DFT results

Sc4PI5 in C2/m
functional: r2SCAN+rVV10
average Bader charge of Sc: 1.53 e
average Bader charge of P: -2.37 e
average Bader charge of I: -0.75 e

Ho2CoIn8 in P4/mmm
functional: DFT-r2SCAN
average Bader charge of Ho: 1.36 e
average Bader charge of Co: -0.48 e
average Bader charge of In: -0.28 e

benitoite-type KMgP₃O₉
functional: DFT-r2SCAN
average Bader charge of K: 0.90 e
average Bader charge of Mg: 1.80 e
average Bader charge of P: 3.88 e
average Bader charge of O: -1.59 e

CaCo2SiB in I4mm
functional: DFT-r2SCAN
average Bader charge of Ca: 1.38 e
average Bader charge of Co: -0.44 e
average Bader charge of Si: 0.05 e
average Bader charge of B: -0.56 e

NiRuIr₄ in Pmmm
functional: DFT-r2SCAN
average Bader charge of Ni: 0.30 e
average Bader charge of Ru: 0.28 e
average Bader charge of Ir: -0.14 e

Sc2IrCu in P4/mmm
functional: DFT-r2SCAN
average Bader charge of Sc: 1.57 e
average Bader charge of Ir: -2.05 e
average Bader charge of Cu: -1.08 e

Ni₆PdCu₅ in Immm
functional: DFT-r2SCAN
average Bader charge of Ni: 0.01 e
average Bader charge of Pd: -0.36 e
average Bader charge of Cu: 0.06 e

BiScV₂O₈ in P3̄m1
functional: DFT-r2SCAN
average Bader charge of Bi: 2.09 e
average Bader charge of Sc: 2.17 e
average Bader charge of V: 2.27 e
average Bader charge of O: -1.10 e

VWRh₆ in P4/mmm
functional: DFT-r2SCAN
average Bader charge of V: 1.29 e
average Bader charge of W: 1.12 e
average Bader charge of Rh: -0.40 e

Ba₃Ga₂Sn₄ in C2/m
functional: DFT-r2SCAN
average Bader charge of Ba: 1.22 e
average Bader charge of Ga: -0.47 e
average Bader charge of Sn: -0.68 e

BaSrCoO₄ in P2₁/m
functional: r2SCAN+U
average Bader charge of Ba: 1.61 e
average Bader charge of Sr: 1.61 e
average Bader charge of Co: 1.64 e
average Bader charge of O: -1.21 e

Na₄AgCl₅ in Immm
functional: DFT-r2SCAN
average Bader charge of Na: 0.88 e
average Bader charge of Ag: 0.61 e
average Bader charge of Cl: -0.83 e

UOCl₄ in I4/m
functional: r2SCAN+rVV10
average Bader charge of U: 2.75 e
average Bader charge of O: -1.00 e
average Bader charge of Cl: -0.44 e

AgInGeTe₄ in I4̄
functional: r2SCAN+rVV10
average Bader charge of Ag: 0.12 e
average Bader charge of In: 0.79 e
average Bader charge of Ge: 0.42 e
average Bader charge of Te: -0.33 e

BaAg₂Si₂ in P4/nmm
functional: DFT-r2SCAN
average Bader charge of Ba: 1.27 e
average Bader charge of Ag: -0.43 e
average Bader charge of Si: -0.20 e

AcMg3Bi3 in R-3
functional: r2SCAN+rVV10
average Bader charge of Ac: 1.74 e
average Bader charge of Mg: 1.51 e
average Bader charge of Bi: -2.09 e

ordered Cd₀.₈Zn₀.₂Se in R3m
functional: r2SCAN+rVV10
average Bader charge of Cd: 0.81 e
average Bader charge of Zn: 0.84 e
average Bader charge of Se: -0.81 e

ordered CaTe₀.₅S₀.₅ in P6₃/mmc
functional: r2SCAN+rVV10
average Bader charge of Ca: 1.49 e
average Bader charge of Te: -1.43 e
average Bader charge of S: -1.55 e

MnSb₂O₆Se in C2/c
functional: r2SCAN+U
average Bader charge of Mn: 1.56 e
average Bader charge of Sb: 1.94 e
average Bader charge of O: -1.24 e
average Bader charge of Se: 1.99 e

K₂PaTe₃ in C2/m
functional: r2SCAN+rVV10
average Bader charge of K: 0.79 e
average Bader charge of Pa: 1.94 e
average Bader charge of Te: -1.18 e

TaTe4 in P4/mcc
functional: r2SCAN+rVV10
average Bader charge of Ta: 1.33 e
average Bader charge of Te: -0.33 e

post-aragonite SrCO3 in Pmmn
functional: DFT-r2SCAN
average Bader charge of Sr: 1.69 e
average Bader charge of C: 2.33 e
average Bader charge of O: -1.34 e

Rb2CeCuF8 in P-1
functional: r2SCAN+U
average Bader charge of Rb: 0.92 e
average Bader charge of Ce: 2.66 e
average Bader charge of Cu: 1.41 e
average Bader charge of F: -0.74 e

Ga₅As₃S₃ in Pmm2
functional: DFT-r2SCAN
average Bader charge of Ga: 0.99 e
average Bader charge of As: -0.77 e
average Bader charge of S: -0.88 e

BaCd in Pm3̄m
functional: DFT-r2SCAN
average Bader charge of Ba: 1.07 e
average Bader charge of Cd: -1.07 e

TaNb₁₄In in P4/mmm
functional: DFT-r2SCAN
average Bader charge of Ta: -0.12 e
average Bader charge of Nb: 0.06 e
average Bader charge of In: -0.78 e

Ce2WMoN6 in P21/c
functional: DFT-r2SCAN
average Bader charge of Ce: 2.08 e
average Bader charge of W: 2.50 e
average Bader charge of Mo: 2.21 e
average Bader charge of N: -1.48 e

Ba6BiTe2At3 in C2/m
functional: r2SCAN+rVV10
average Bader charge of Ba: 1.28 e
average Bader charge of Bi: -1.88 e
average Bader charge of Te: -1.53 e
average Bader charge of At: -0.90 e

Hf₆Co₁₆Si₇ in Fm3̄m
functional: DFT-r2SCAN
average Bader charge of Hf: 1.52 e
average Bader charge of Co: -0.53 e
average Bader charge of Si: -0.09 e

K₄SrSi₃O₉ in Ama2
functional: DFT-r2SCAN
average Bader charge of K: 0.85 e
average Bader charge of Sr: 1.65 e
average Bader charge of Si: 3.30 e
average Bader charge of O: -1.66 e

Rb₂K₃BaBr₆ in C2/m
functional: r2SCAN+rVV10
average Bader charge of Rb: 0.81 e
average Bader charge of K: 0.83 e
average Bader charge of Ba: 1.20 e
average Bader charge of Br: -0.88 e

Sr₂La₂MgRuO₈ in P4/mmm
functional: DFT-r2SCAN
average Bader charge of Sr: 1.58 e
average Bader charge of La: 2.10 e
average Bader charge of Mg: 1.73 e
average Bader charge of Ru: 1.81 e
average Bader charge of O: -1.36 e